Simulation summary

[MACE-MPA-0 (machine-learned potential)] WRh2Al [#139]: G_Hill = 80.26 GPa, modulus of elasticity (Hill average) = 217.0 GPa, single-crystal elastic constant C11 = 305.2 GPa, single-crystal elastic constant C12 = 221.0 GPa, single-crystal elastic constant C13 = 196.7 GPa, single-crystal elastic constant C33 = 358.6 GPa
[DFT-PBEsol] Hg3Mg5S5Se3 [#156]: G_Hill = 15.82 GPa, modulus of elasticity (Hill average) = 43.22 GPa, single-crystal elastic constant C11 = 77.67 GPa, single-crystal elastic constant C12 = 47.65 GPa, single-crystal elastic constant C13 = 38.20 GPa